Calculated properties

Within TASK, substitutional O on an As site near the Al₂O₃/In₀.₅Ga₀.₅As(001) interface with As-terminated In₀.₅Ga₀.₅As (9.4 Å into the In0.5Ga0.5As from interface 2, the lower As-terminated (001) face of In0.5Ga0.5As against Al2O3, at a site bonded to 2 Ga + 2 In) (remark: one site in one model; a metastable level in HSE06; the same calculation in HSE06 missed its lab check) is found to have an energy of the +1/0 transition level relative to the valence-band edge of In₀.₅Ga₀.₅As of 0.80 eV and an energy of the 0/-1 transition level relative to the valence-band edge of In₀.₅Ga₀.₅As of 0.42 eV.